| Compound | Symmetry | Functional | Remark | Result |
|---|---|---|---|---|
| LaAl<sub>2</sub>Sb | P4/mmm, no. 123 | r²SCAN+SOC | doubtful | mean Fermi velocity 6.376 10⁵ m/s |
| HfZrTiN<sub>3</sub> | P-3m1, no. 164 | PBEsol | - | formation energy -1.9 eV per atom |
| Na<sub>2</sub>ZnSiSe<sub>4</sub> | I-42m, no. 121 | PBEsol+D4 | - | hole mass (harmonic mean over directions) 0.829 m_e; shear modulus (Hill average) 17.74 GPa; Young's modulus (Hill average) 45.49 GPa; elastic constant C11 47.30 GPa; elastic constant C12 31.47 GPa |
| Sc<sub>4</sub>AsP<sub>2</sub>Te | Cmmm, no. 65 | PBEsol | - | density 4.600 g/cm³; mean distance to the nearest neighbour 2.669 Å; lattice constant a 7.703 Å; lattice constant b 10.86 Å; lattice constant c 3.833 Å; mean distance from the P site to its 6 nearest neighbours 2.719 Å |